First-principles data

- F_O defect in a-In-Ga-Zn-O with a cation ratio of In:Ga:Zn = 1:3:2, threefold O site in the pristine host, with Ga at 1.87 Å and In at 2.07 and 2.07 Å: DD-PBE0 (remark: a learned potential made the glass; not checked against measurements; one site in one model; the ion has left its site, so it's more like an interstitial near a neutral vacancy) transition level below conduction band (+1/-1) 0.18 eV
- Cl on O's site in amorphous In-Ga-Zn oxide (In:Ga:Zn = 2:3:1), at an O site originally bonded to Ga at 1.83 Å, In at 2.01 Å, In at 2.33 Å: r²SCAN (remark: a learned potential made the glass; not checked against measurements; one site in one model; the ion has left its site, so it's more like an interstitial near a neutral vacancy) transition level below conduction band (+1/-1) -0.21 eV
- N_O in amorphous Ga-Zn oxide (Ga:Zn = 2:1), at the position of a host O atom formerly bound to Ga (1.89 Å), Ga (1.93 Å) and Ga (1.96 Å): r²SCAN (remark: a learned potential made the glass; not checked against measurements, and a related check on crystals missed; the RPA puts such levels lower in energy; one site in one model; includes a lasting rearrangement of the glass) transition level below conduction band (+1/-1) 1.23 eV
- N on O's site in amorphous In-Zn oxide (In:Zn = 1:2), at an O site originally bonded to Zn at 1.95 Å, Zn at 2.03 Å, In at 2.12 Å, In at 2.51 Å: DD-PBE0 (remark: a learned potential made the glass; not checked against measurements, and a related check on crystals missed; a single hole may be bound too weakly; one site in one model; includes a lasting rearrangement of the glass) transition level below conduction band (+1/0) 0.86 eV, transition level above valence band (+1/0) 2.05 eV
- an interstitial O2 molecule in amorphous In-Ga-Zn oxide (In:Ga:Zn = 4:2:3), at a site beside a void where it rests at charge 0 as a triplet O2 molecule, with O bonded to no metal, and O bonded to no metal: HSE06 (remark: a learned potential made the glass; not checked against measurements, and a related check on crystals missed; one site in one model) transition level below conduction band (0/-2) 0.75 eV, transition level below conduction band (0/-1) 1.03 eV, transition level below conduction band (-1/-2) 0.47 eV
- molecular O2 interstitial defect in amorphous GaZnO (Ga/Zn = 1/5), mean over near-void sites: HSE06 (remark: a learned potential made the glass; not checked against measurements, and a related check on crystals missed) transition level below conduction band (0/-2) 0.86 eV, transition level below conduction band (0/-1) 0.97 eV, transition level below conduction band (-1/-2) 0.69 eV
- self-trapped-hole peroxide state (q = +2) in a-In-Ga-Zn-O with In:Ga:Zn = 1:1:4, within a few angstroms of a valence-band-edge oxygen atom, originally with zinc neighbors at 1.93, 1.98, 2.00 and 2.04 Å: HSE06 (relaxed in HSE06) (remark: a learned potential made the glass; not checked against measurements, and a related check on crystals missed; one site in one model) transition level below conduction band (+2/0) 1.78 eV, transition level above valence band (+2/0) 0.67 eV
- molecular O2 interstitial defect in amorphous InZnO (In/Zn = 1/3), site: beside a void, form at q = 0: triplet O2, metal bonds: none on either O: HSE06 (remark: a learned potential made the glass; not checked against measurements, and a related check on crystals missed; one site in one model) transition level below conduction band (0/-2) 0.33 eV, transition level below conduction band (0/-1) 0.29 eV, transition level below conduction band (-1/-2) 0.37 eV
- N_O in amorphous In-Zn oxide (In:Zn = 1:1), O site originally coordinated by three Zn at 1.97, 1.98 and 2.02 Å and one In at 2.21 Å: HSE06 (remark: a learned potential made the glass; not checked against measurements, and a related check on crystals missed; the RPA puts such levels lower in energy; one site in one model) transition level below conduction band (+1/-1) 0.57 eV
- O interstitial in amorphous In-Ga-Zn-O (In:Ga:Zn = 1:2:1), at a site where it rests at charge 0 as a peroxide ion, with O bonded to Zn at 2.00 Å, Zn at 2.03 Å, Zn at 2.14 Å, and O bonded to Ga at 2.03 Å: HSE06 (remark: a learned potential made the glass; not checked against measurements, and a related check on crystals missed; a single hole may be bound too weakly; one site in one model) transition level below conduction band (0/-1) 0.35 eV, transition level below conduction band (-1/-2) 1.74 eV, transition level above valence band (0/-1) 2.46 eV, transition level above valence band (-1/-2) 1.07 eV
- N_O defect in a-In-Ga-Zn-O with a cation ratio of In:Ga:Zn = 1:1:2, where the host O had one 1.83 Å bond to Ga and three bonds to Zn of 1.95, 1.97 and 2.05 Å: HSE06 (relaxed in HSE06) (remark: a learned potential made the glass; not checked against measurements, and a related check on crystals missed; one site in one model) transition level below conduction band (+1/0) 1.57 eV, transition level below conduction band (0/-1) 1.29 eV, transition level above valence band (+1/-1) 1.21 eV, transition level above valence band (+1/0) 1.07 eV, transition level above valence band (0/-1) 1.35 eV
- N occupying the oxygen site in a-InGaZnO4, original O-site coordination: Ga, Zn and In at 1.84, 1.96 and 2.19 Å, respectively: HSE06 (relaxed in HSE06) (remark: a learned potential made the glass; not checked against measurements, and a related check on crystals missed; the RPA puts such levels lower in energy; one site in one model; includes a lasting rearrangement of the glass) transition level below conduction band (+1/-1) 0.85 eV
- N occupying the oxygen site in a-In2O3, O site, first-shell In at 2.06, 2.08, 2.19 and 2.24 Å in the undefected cell: HISS (remark: a learned potential made the glass; not checked against measurements, and a related check on crystals missed; one site in one model) transition level below conduction band (+1/-1) 0.96 eV, transition level above valence band (+1/-1) 2.08 eV
- O interstitial in amorphous In-Ga-Zn-O (In:Ga:Zn = 5:1:6), peroxide dumbbell when relaxed at charge 0, O–Zn 2.04 Å and O–In 2.22 Å at one end, O–In 2.36/2.44/2.47 Å at the other: HISS (remark: a learned potential made the glass; not checked against measurements, and a related check on crystals missed; a single hole may be bound too weakly; one site in one model; includes a lasting rearrangement of the glass) transition level below conduction band (0/-1) 0.72 eV, transition level below conduction band (-1/-2) 1.63 eV, transition level above valence band (0/-1) 2.40 eV, transition level above valence band (-1/-2) 1.49 eV
- N on O's site in amorphous In-Ga-Zn oxide (In:Ga:Zn = 3:1:2), at an O site originally bonded to Ga at 1.95 Å, In at 2.08 Å, In at 2.19 Å, In at 2.27 Å: HISS (remark: a learned potential made the glass; not checked against measurements, and a related check on crystals missed; one site in one model) transition level below conduction band (+1/-1) 0.95 eV, transition level above valence band (+1/-1) 2.22 eV
- Al on B's site beside a vacancy of N in free-standing monolayer h-BN: rev-vdW-DF2 (remark: the conduction band edge is a weakly bound state; such values missed their lab check) transition level below conduction band (+1/0) 3.34 eV, transition level below conduction band (0/-1) 0.92 eV